Simulation summary

Compound; Case; Theory; Valence band maximum below the vacuum level [eV]
BiSbSe3; sheet, biaxially strained in plane by +1%; PBE; 5.66